Cu2AgNi (P2_1/m, No. 11), (010) surface, thickness t = 7.9 Å
functional: r2SCAN+rVV10
remark: doubtful
electronic density of states near the Fermi level (within about 0.2 eV): 0.489 states/eV per atom

B2 AgMg (Pm-3m, No. 221), (110) surface, thickness t = 11.6 Å
functional: PBEsol+D3
electronic density of states near the Fermi level (within about 0.2 eV): 0.343 states/eV per atom

Al3InCu2 (Fmm2, No. 42), (110) surface, thickness t = 8.6 Å
functional: DFT-PBEsol
remark: doubtful
electronic density of states near the Fermi level (within about 0.2 eV): 0.319 states/eV per atom

Cr2Nb2CN (P4mm, No. 99), (110) surface, thickness t = 6.4 Å
functional: DFT-PBEsol
electronic density of states near the Fermi level (within about 0.2 eV): 0.652 states/eV per atom

Ti2SiGe, (100) film, about 7 Å thick (on the ordered crystal's own axes), with Nb for the outermost Ti
functional: DFT-PBEsol
electronic density of states near the Fermi level (within about 0.2 eV): 0.720 states/eV per atom

manganous sulfide (MnS), (001) film, ≈12-Å-thick layer
functional: RPBE
remark: not the ground state
electronic density of states near the Fermi level (within about 0.2 eV): 0.583 states/eV per atom
spin polarization near the Fermi level: -19.20 %
maximum atom-resolved spin moment: 3.940 Bohr magnetons

TaN (P-62m), (10-10) surface, 10.6 Å film
functional: DFT-PBE
electronic density of states near the Fermi level (within about 0.2 eV): 0.447 states/eV per atom

Cu3Ni2 (C2/m, No. 12), (001) surface, thickness t = 3.9 Å
functional: DFT-r2SCAN
electronic density of states near the Fermi level (within about 0.2 eV): 1.723 states/eV per atom

Ti, (0001) film, about 12 Å thick, with Ta for the outermost Ti
functional: AM05
electronic density of states near the Fermi level (within about 0.2 eV): 1.062 states/eV per atom

Ti2CrN3 (I4/mmm), (110) surface, 4.2 Å film
functional: DFT (LDA)
electronic density of states near the Fermi level (within about 0.2 eV): 0.430 states/eV per atom
spin polarization near the Fermi level: -1.78 %
maximum atom-resolved spin moment: 2.457 Bohr magnetons

Bi3Se4 (R-3m), sheet, 2 layers
functional: r2SCAN+rVV10
electronic density of states near the Fermi level (within about 0.2 eV): 0.350 states/eV per atom

ZrHfN2 (P-6m2, No. 187)
functional: DFT-PBEsol
electronic density of states near the Fermi level (within about 0.2 eV): 0.274 states/eV per atom
polycrystalline shear modulus in the Voigt-Reuss-Hill approximation: 171.4 GPa
E_Hill: 425.8 GPa
elastic modulus C11: 533.4 GPa
elastic modulus C12: 150.6 GPa
elastic modulus C13: 136.1 GPa

TiSnS2Se2 (P2/m), sheet, 1 layer
functional: PBE+D3(BJ)
electronic density of states near the Fermi level (within about 0.2 eV): 0.215 states/eV per atom

aluminium (Al), (001) surface, thickness t = 8.1 Å
functional: RPBE
electronic density of states near the Fermi level (within about 0.2 eV): 0.442 states/eV per atom

Bi2Sn2Ni3 (C2/m, No. 12), (001) surface, thickness t = 15.7 Å
functional: vdW-DF
electronic density of states near the Fermi level (within about 0.2 eV): 0.517 states/eV per atom

Ta2NbC3 (Immm), (001) surface, 14.2 Å film
functional: DFT (LDA)
electronic density of states near the Fermi level (within about 0.2 eV): 0.418 states/eV per atom

GeSi2C2Sn (Cm)
functional: DFT-r2SCAN
electronic density of states near the Fermi level (within about 0.2 eV): 0.086 states/eV per atom

Co2Si (Pnma), (100) surface, 9.6 Å film
functional: DFT-r2SCAN
electronic density of states near the Fermi level (within about 0.2 eV): 0.683 states/eV per atom
spin polarization near the Fermi level: -46.50 %
maximum atom-resolved spin moment: 1.911 Bohr magnetons

Ti2CN (R-3m, No. 166), (11-20) surface, thickness t = 4.5 Å
functional: vdW-DF
electronic density of states near the Fermi level (within about 0.2 eV): 0.440 states/eV per atom

Sn2Zn2Ni3 (C2/m, No. 12), (001) surface, thickness t = 4.7 Å
functional: DFT (LDA)
electronic density of states near the Fermi level (within about 0.2 eV): 0.814 states/eV per atom

AgLi, (110) film, thickness of about 13 Å, with substitution of the outermost Li by Hf
functional: DFT-PBEsol
electronic density of states near the Fermi level (within about 0.2 eV): 0.546 states/eV per atom

Al2CuMg, (001) film, thickness of about 14 Å, with substitution of the outermost Al by Ti
functional: DFT (LDA)
electronic density of states near the Fermi level (within about 0.2 eV): 0.635 states/eV per atom
spin polarization near the Fermi level: 46.57 %
maximum atom-resolved spin moment: 0.996 Bohr magnetons

strontium disilicide (SrSi2) (P-3m1, No. 164), (11-20) surface, thickness t = 9.9 Å
functional: vdW-DF-cx
remark: doubtful
electronic density of states near the Fermi level (within about 0.2 eV): 0.254 states/eV per atom

CuCo2 (P2/m, No. 10), (001) surface, thickness t = 18.2 Å
functional: DFT-PBEsol
electronic density of states near the Fermi level (within about 0.2 eV): 1.081 states/eV per atom
spin polarization near the Fermi level: -70.00 %
maximum atom-resolved spin moment: 1.734 Bohr magnetons